First-principles data

Sr + Ta system (two neutral atoms in free space), lowest electronic state found, relative to the separate atoms by scalar-relativistic LDA (remark: not checked against measurements; lacks spin-orbit coupling, which matters here) → interaction energy (1.8 Å apart) 5.774 eV, interaction energy (2 Å apart) 1.668 eV, interaction energy (2.2 Å apart) -0.052 eV, interaction energy (2.4 Å apart) -0.888 eV, interaction energy (2.6 Å apart) -1.217 eV
H + O system (two neutral atoms in free space), lowest electronic state found, relative to the separate atoms by scalar-relativistic CCSD(T) (remark: not checked against measurements) → interaction energy (0.6 Å apart) 4.768 eV, interaction energy (0.7 Å apart) -0.882 eV, interaction energy (0.8 Å apart) -3.427 eV
Rb + Lu system (two neutral atoms in free space), lowest electronic state found, relative to the separate atoms by scalar-relativistic r2SCAN (remark: not checked against measurements) → interaction energy (1.4 Å apart) 44.53 eV, interaction energy (1.5 Å apart) 31.21 eV, interaction energy (1.6 Å apart) 22.13 eV, interaction energy (1.8 Å apart) 11.38 eV, interaction energy (2 Å apart) 5.995 eV, interaction energy (2.2 Å apart) 3.164 eV
N + Y system (two neutral atoms in free space), lowest electronic state found, relative to the separate atoms by scalar-relativistic MP2 (remark: not checked against measurements) → interaction energy (1 Å apart) 37.76 eV, interaction energy (1.1 Å apart) 20.20 eV, interaction energy (1.2 Å apart) 9.791 eV, interaction energy (1.3 Å apart) 3.521 eV, interaction energy (1.4 Å apart) -0.313 eV, interaction energy (1.5 Å apart) -2.640 eV
N + Pt system (two neutral atoms in free space), lowest electronic state found, relative to the separate atoms by scalar-relativistic MP2 (remark: not checked against measurements) → interaction energy (0.2 Å apart) 8549.6 eV, interaction energy (0.25 Å apart) 5270.7 eV, interaction energy (0.3 Å apart) 3436.2 eV, interaction energy (0.35 Å apart) 2303.2 eV, interaction energy (0.4 Å apart) 1594.9 eV, interaction energy (0.45 Å apart) 1139.4 eV
Cl + Ga system (two neutral atoms in free space), lowest electronic state found, relative to the separate atoms by scalar-relativistic CCSD(T) (remark: not checked against measurements) → interaction energy (1.8 Å apart) -2.947 eV, interaction energy (2 Å apart) -4.401 eV
Pd + Au system (two neutral atoms in free space), lowest electronic state found, relative to the separate atoms by scalar-relativistic LDA (remark: not checked against measurements) → interaction energy (1.5 Å apart) 28.11 eV, interaction energy (1.6 Å apart) 16.78 eV, interaction energy (1.8 Å apart) 4.591 eV, interaction energy (2 Å apart) -0.359 eV, interaction energy (2.2 Å apart) -2.101 eV, interaction energy (2.4 Å apart) -2.474 eV
Mn + Cd system (two neutral atoms in free space), lowest electronic state found, relative to the separate atoms by scalar-relativistic LDA (remark: not checked against measurements) → interaction energy (2.2 Å apart) 0.698 eV, interaction energy (2.4 Å apart) 0.033 eV, interaction energy (2.6 Å apart) -0.245 eV, interaction energy (2.8 Å apart) -0.340 eV, interaction energy (3 Å apart) -0.348 eV
Ti + Lu system (two neutral atoms in free space), lowest electronic state found, relative to the separate atoms by scalar-relativistic MP2 (remark: not checked against measurements; less sure, as one determinant describes the pair poorly) → interaction energy (2 Å apart) 0.427 eV
an isolated pair of neutral Nb and Bi atoms, lowest electronic state found, relative to the separate atoms by scalar-relativistic Hartree-Fock (remark: not checked against measurements; lacks spin-orbit coupling, which matters here) → interaction energy (1.1 Å apart) 204.2 eV, interaction energy (1.2 Å apart) 139.3 eV, interaction energy (1.3 Å apart) 96.12 eV, interaction energy (1.4 Å apart) 66.68 eV, interaction energy (1.5 Å apart) 46.05 eV, interaction energy (1.6 Å apart) 31.54 eV
Co + Ag system (two neutral atoms in free space), lowest electronic state found, relative to the separate atoms by scalar-relativistic LDA (remark: not checked against measurements) → interaction energy (1.3 Å apart) 31.60 eV, interaction energy (1.4 Å apart) 19.26 eV, interaction energy (1.5 Å apart) 11.35 eV, interaction energy (1.6 Å apart) 6.259 eV, interaction energy (1.8 Å apart) 0.729 eV, interaction energy (2 Å apart) -1.503 eV
F + Rh system (two neutral atoms in free space), lowest electronic state found, relative to the separate atoms by scalar-relativistic r2SCAN (remark: not checked against measurements) → interaction energy (1.1 Å apart) 28.66 eV, interaction energy (1.2 Å apart) 15.42 eV, interaction energy (1.3 Å apart) 7.204 eV, interaction energy (1.4 Å apart) 2.213 eV, interaction energy (1.5 Å apart) -0.809 eV, interaction energy (1.6 Å apart) -2.562 eV
Si + Cl system (two neutral atoms in free space), lowest electronic state found, relative to the separate atoms by scalar-relativistic LDA (remark: not checked against measurements) → interaction energy (0.125 Å apart) 11881.3 eV, interaction energy (0.15 Å apart) 8678.9 eV, interaction energy (0.2 Å apart) 5019.2 eV, interaction energy (0.25 Å apart) 3151.7 eV, interaction energy (0.3 Å apart) 2128.7 eV, interaction energy (0.35 Å apart) 1535.1 eV
an isolated pair of neutral O and Ti atoms, lowest electronic state found, relative to the separate atoms by scalar-relativistic r2SCAN (remark: not checked against measurements; r2SCAN's free Ti atom has a configuration that isn't the lowest in CCSD(T)) → interaction energy (1.3 Å apart) -3.510 eV, interaction energy (1.4 Å apart) -5.865 eV
Se + Ir system (two neutral atoms in free space), lowest electronic state found, relative to the separate atoms by scalar-relativistic r2SCAN (remark: not checked against measurements) → interaction energy (0.35 Å apart) 8953.6 eV, interaction energy (0.4 Å apart) 6137.3 eV, interaction energy (0.45 Å apart) 4331.6 eV, interaction energy (0.5 Å apart) 3095.0 eV, interaction energy (0.6 Å apart) 1617.7 eV, interaction energy (0.7 Å apart) 906.5 eV
Ne + Fe system (two neutral atoms in free space), lowest electronic state found, relative to the separate atoms by scalar-relativistic Hartree-Fock (remark: not checked against measurements) → interaction energy (2.8 Å apart) 0.215 eV
C + As system (two neutral atoms in free space), lowest electronic state found, relative to the separate atoms by scalar-relativistic LDA (remark: not checked against measurements) → interaction energy (0.125 Å apart) 9433.0 eV, interaction energy (0.15 Å apart) 6796.5 eV, interaction energy (0.2 Å apart) 3863.2 eV, interaction energy (0.25 Å apart) 2424.9 eV, interaction energy (0.3 Å apart) 1643.4 eV, interaction energy (0.35 Å apart) 1154.0 eV
Rb + Bi system (two neutral atoms in free space), lowest electronic state found, relative to the separate atoms by scalar-relativistic MP2 (remark: not checked against measurements; lacks spin-orbit coupling, which matters here) → interaction energy (3 Å apart) -0.447 eV
He + Xe system (two neutral atoms in free space), lowest electronic state found, relative to the separate atoms by scalar-relativistic LDA (remark: the same calculation in r2SCAN missed its lab check on noble gases' repulsion below 80 eV) → interaction energy (1.4 Å apart) 9.446 eV, interaction energy (1.5 Å apart) 6.985 eV, interaction energy (1.6 Å apart) 5.131 eV, interaction energy (1.8 Å apart) 2.697 eV, interaction energy (2 Å apart) 1.360 eV, interaction energy (2.2 Å apart) 0.650 eV
Mg + Ir system (two neutral atoms in free space), lowest electronic state found, relative to the separate atoms by scalar-relativistic LDA (remark: not checked against measurements) → interaction energy (0.6 Å apart) 738.4 eV, interaction energy (0.7 Å apart) 433.9 eV, interaction energy (0.8 Å apart) 266.2 eV
Se + Mo system (two neutral atoms in free space), lowest electronic state found, relative to the separate atoms by scalar-relativistic MP2 (remark: not checked against measurements; less sure, as one determinant describes the pair poorly) → interaction energy (1.2 Å apart) 70.25 eV
B + Pt system (two neutral atoms in free space), lowest electronic state found, relative to the separate atoms by scalar-relativistic r2SCAN (remark: not checked against measurements) → interaction energy (0.5 Å apart) 612.7 eV, interaction energy (0.6 Å apart) 345.0 eV, interaction energy (0.7 Å apart) 200.6 eV
P + Zr system (two neutral atoms in free space), lowest electronic state found, relative to the separate atoms by scalar-relativistic r2SCAN (remark: not checked against measurements) → interaction energy (0.2 Å apart) 10991.7 eV, interaction energy (0.25 Å apart) 6734.8 eV, interaction energy (0.3 Å apart) 4394.1 eV, interaction energy (0.35 Å apart) 3035.3 eV, interaction energy (0.4 Å apart) 2190.7 eV, interaction energy (0.45 Å apart) 1597.6 eV
H + Ne system (two neutral atoms in free space), lowest electronic state found, relative to the separate atoms by scalar-relativistic MP2 (remark: not checked against measurements) → interaction energy (0.05 Å apart) 2137.6 eV, interaction energy (0.07 Å apart) 1381.4 eV, interaction energy (0.1 Å apart) 843.0 eV, interaction energy (0.125 Å apart) 604.0 eV, interaction energy (0.15 Å apart) 450.4 eV, interaction energy (0.2 Å apart) 268.1 eV
an isolated pair of neutral Li and Ni atoms, lowest electronic state found, relative to the separate atoms by scalar-relativistic CCSD(T) (remark: not checked against measurements) → interaction energy (1.8 Å apart) -1.296 eV
Mo + Ir system (two neutral atoms in free space), lowest electronic state found, relative to the separate atoms by scalar-relativistic Hartree-Fock (remark: not checked against measurements) → interaction energy (0.35 Å apart) 10807.1 eV, interaction energy (0.4 Å apart) 7416.5 eV, interaction energy (0.45 Å apart) 5167.3 eV, interaction energy (0.5 Å apart) 3653.0 eV, interaction energy (0.6 Å apart) 1968.3 eV, interaction energy (0.7 Å apart) 1135.5 eV
P + K system (two neutral atoms in free space), lowest electronic state found, relative to the separate atoms by scalar-relativistic ωB97M-V (remark: not checked against measurements) → interaction energy (1 Å apart) 82.94 eV, interaction energy (1.1 Å apart) 53.33 eV, interaction energy (1.2 Å apart) 34.43 eV, interaction energy (1.3 Å apart) 22.46 eV, interaction energy (1.4 Å apart) 14.87 eV, interaction energy (1.5 Å apart) 10.00 eV
an isolated pair of neutral La and Bi atoms, lowest electronic state found, relative to the separate atoms by scalar-relativistic MP2 (remark: not checked against measurements) → interaction energy (1 Å apart) 399.5 eV, interaction energy (1.1 Å apart) 263.2 eV
Be + K system (two neutral atoms in free space), lowest electronic state found, relative to the separate atoms by scalar-relativistic PBE0 (remark: not checked against measurements) → interaction energy (1.3 Å apart) 10.46 eV, interaction energy (1.4 Å apart) 7.864 eV, interaction energy (1.5 Å apart) 6.172 eV, interaction energy (1.6 Å apart) 4.962 eV, interaction energy (1.8 Å apart) 3.198 eV, interaction energy (2 Å apart) 1.985 eV
Ne + Sr system (two neutral atoms in free space), lowest electronic state found, relative to the separate atoms by scalar-relativistic Hartree-Fock (remark: not checked against measurements) → interaction energy (0.5 Å apart) 806.8 eV, interaction energy (0.6 Å apart) 472.4 eV, interaction energy (0.7 Å apart) 277.0 eV, interaction energy (0.8 Å apart) 167.1 eV, interaction energy (0.9 Å apart) 105.6 eV, interaction energy (1 Å apart) 70.09 eV
Ar + Tc system (two neutral atoms in free space), lowest electronic state found, relative to the separate atoms by scalar-relativistic r2SCAN (remark: not checked against measurements; r2SCAN's free Tc atom has a configuration that isn't the lowest in CCSD(T)) → interaction energy (0.9 Å apart) 187.7 eV, interaction energy (1 Å apart) 118.4 eV, interaction energy (1.1 Å apart) 76.95 eV, interaction energy (1.2 Å apart) 51.50 eV, interaction energy (1.3 Å apart) 34.43 eV, interaction energy (1.4 Å apart) 23.22 eV
Cl + Zn system (two neutral atoms in free space), lowest electronic state found, relative to the separate atoms by scalar-relativistic r2SCAN (remark: not checked against measurements) → interaction energy (1.8 Å apart) -1.283 eV, interaction energy (2 Å apart) -2.302 eV